ordered Cd$_{0.25}$Hg$_{0.25}$Zn$_{0.5}$Se$_{0.75}$Te$_{0.25}$ in P1, #1 by WC (remark: doubtful: it includes the strain energy of another functional's geometry) => heat of formation -0.47 eV per atom
PtAg5 in P-62m by PBEsol => heat of formation 0.01 eV per atom
MoPt3 in P63/mmc by LDA (remark: doubtful: it includes the strain energy of another functional's geometry) => heat of formation -0.25 eV per atom
AlInHf$_{2}$C in P4/mmm, #123 by LDA => heat of formation -0.34 eV per atom